DFT results

CdMgMo2O8 (space group #3)
functional: DFT (PBE)
average electron effective mass: 1.59 m_0

YScNb2O8 (space group P2)
functional: DFT (PBEsol)
average electron effective mass: 1.93 m_0

1T-HfS2 (space group P-3m1), sheet, 3 layers
functional: DFT (PBE)
average electron effective mass: 0.42 m_0

WMoSSe3 (space group #8), free-standing 2D crystal, 1-layer
functional: r2SCAN+D3(BJ)
average electron effective mass: 0.43 m_0